Mn + Hf system (two neutral atoms in free space), lowest electronic state found, relative to the separate atoms by scalar-relativistic PBE0 (remark: not checked against measurements) → energy relative to the separated atoms at R = 0.7 Å 650.3 eV, energy relative to the separated atoms at R = 0.8 Å 360.6 eV, energy relative to the separated atoms at R = 0.9 Å 204.7 eV
trigonal I₂La₂P [No. 164], r2SCAN structure by PBEsol + Boltzmann transport with a constant relaxation time (remark: the same calculation in r2SCAN missed its lab check on Hall coefficients for a constant mean free path; without dispersion, so weakly bound layers or chains may lie too far apart; so anisotropic that a polycrystal's value can lie far from the mean; numerically unsure, as it hardly conducts in one direction) → ordinary low-field Hall coefficient RH for B ∥ a at 295 K (negative for electrons) -3.67 ×10⁻¹⁰ m³/C, low-field ordinary Hall coeff. (295 K, B ∥ c, n-type negative) -8.59 ×10⁻¹⁰ m³/C, direction-averaged ordinary low-field Hall coefficient RH at 295 K (negative for electrons) -5.31 ×10⁻¹⁰ m³/C
O atom transfer from adsorbed HCHO to the Al-terminated Al₃Ti(110) surface, leaving CH₂* by harmonic transition-state theory on rev-vdW-DF2 (remark: this method missed its lab check on barriers) → base-10 logarithm of the forward reaction rate constant in s⁻¹ at 200 °C 9.6, base-10 logarithm of the forward reaction rate constant in s⁻¹ at 300 °C 10.3, base-10 logarithm of the forward reaction rate constant in s⁻¹ at 400 °C 10.7, log10(k_rev/s⁻¹) at 300 °C, per site at unit coverages -6.2, common logarithm of the reaction probability per molecule striking the surface from the gas at 300 °C 0.0
hafnium oxide, struck O lattice atom, monoclinic baddeleyite structure, axes a < b < c, β = 99°, bonded to 4 Hf, 192-atom cell at 0 K, kicked along [-1 0.34 0.28], 20° from pointing at a bonded neighbour, on a line that passes 0.7 Å from the Hf atom 2.0 Å ahead, one trajectory after a recoil of 29.7 eV by r2SCAN (remark: not checked against measurements; the pseudopotentials are a few % off in the closest collision) → highest potential energy of any trajectory frame, referenced to the ideal crystal 21.56 eV
asymmetric Σ3 [11̄0] tilt boundary in NaCl-type MgO with (557̄) of one grain facing (1̄1̄3) of the other by PBEsol (remark: not checked against measurements) → interfacial work of separation 2.36 J/m²
the gas-phase dissociative electron attachment e⁻ + iPr → CH3CH + CH3⁻, parent molecule: isopropyl radical by r²SCAN-D4//ωB97X-D3(BJ) (remark: not checked against measurements; a ground state's spin is unsure) → reaction threshold energy from thermochemistry at 0 K 4.06 eV
dipolar dissociation (DD) channel e⁻ + ZrOF → F⁻ + [ZrO]⁺ + e⁻ (gas phase) by r²SCAN-D4//ωB97X-D3(BJ) (remark: not checked against measurements) → reaction threshold energy from thermochemistry at 0 K 9.89 eV
CO2 adsorbed on N-terminated ε-TaN(10-11) by detailed balance with unit sticking on optB88-vdW//rev-vdW-DF2 (remark: the same calculation in rev-vdW-DF2 missed its lab check on binding energies) → log10 of the desorption rate constant in s⁻¹ at 200 °C -10.8, log10 of the desorption rate constant in s⁻¹ at 300 °C -6.0, log10 of the desorption rate constant in s⁻¹ at 400 °C -2.6